First-principles data

According to RPBE, FeMnB2 (space group Pmn21) (remark: doubtful: it includes the strain energy of another functional's geometry) has a heat of formation of -0.4 eV/atom. At the PET-OMAD-S (machine-learned potential) level, cubic ScAg2Al (space group Fm-3m) shows a heat of formation of -0.4 eV/atom. At the SCAN level, orthorhombic Ti2AlBi (space group Pmma) (remark: doubtful: it includes the strain energy of another functional's geometry) shows a heat of formation of -0.2 eV/atom. At the rSCAN level, tetragonal CsNaTe (space group P4/nmm) shows a heat of formation of -1.2 eV/atom. According to DFT (PBEsol), In2Ga2P2BiSb (space group P3m1) (2 + 2 superlattice) has a heat of formation of 0.0 eV/atom. According to DFT (PBEsol), BaSrPt2AsP (space group P-3m1) (2 + 2 superlattice) has a heat of formation of -1.0 eV/atom. At the DFT (PBE) level, tetragonal TiTaRu2 (space group P4/mmm) shows a heat of formation of -0.5 eV/atom. According to MACE-MPA-0 (machine-learned potential), trigonal ordered Al0.25In0.25Ga0.5Sb (space group P3m1) (superlattice with a 2 + 2 repeat) has a heat of formation of -0.1 eV/atom. According to PET-MAD-S 1.6 (machine-learned potential), tetragonal ordered CsSnI0.5Br0.5Cl2 (space group P4/mmm) (superlattice with a 2 + 2 repeat) has a heat of formation of -1.5 eV/atom. According to r2SCAN meta-GGA, monoclinic ordered Cd0.75Zn0.25S0.5Se0.5 (space group Pm) (remark: doubtful: it includes the strain energy of another functional's geometry) has a heat of formation of -0.8 eV/atom. According to r2SCAN meta-GGA, monoclinic RuCo4 (space group C2/m) (remark: doubtful: it includes the strain energy of another functional's geometry) has a heat of formation of 0.1 eV/atom. According to SevenNet-l3i5 (machine-learned potential), rock-salt MgSe (space group Fm-3m) has a heat of formation of -1.2 eV/atom. In experiments on it, the formation enthalpy is -272 kJ/mol (NaCl type (B1), 298 K). According to PET-MAD-S 1.6 (machine-learned potential), trigonal ordered LiTa0.5Nb0.5NCl (space group P3m1) (superlattice with a 2 + 2 repeat) has a heat of formation of -1.0 eV/atom. According to PET-MAD-S 1.6 (machine-learned potential), monoclinic ordered Ta0.5Nb0.5WGeSi3 (space group Pc) (superlattice with a 2 + 2 repeat) has a heat of formation of -0.3 eV/atom. At the DFT (PBE) level, orthorhombic Pd2Fe2CoPtNi2 (space group Pmmm) (superlattice with a 1 + 1 repeat) shows a heat of formation of -0.1 eV/atom. At the SCAN level, Zn4Se2TeS (space group Pm) (1 + 1 superlattice) (remark: doubtful: it includes the strain energy of another functional's geometry) shows a heat of formation of -0.7 eV/atom.